| Compound | Case | Functional | Remark | Relative energy of the final state (zero: separated neutral dangling bond and H₂ gas molecule) [eV] |
|---|---|---|---|---|
| a C dangling bond (backed by three Si) near the interface of SiO2 on the polar faces of 4H-SiC | 0.8 Å into the 4H-SiC from interface 2, the C face, (000-1), of 4H-SiC against SiO2, total charge 0, reaction: C• + H2 → C-H + H | r2SCAN | one path at one site in one model; the products have a lower arrangement; the same calculation in HSE06 missed its lab check | 0.41 |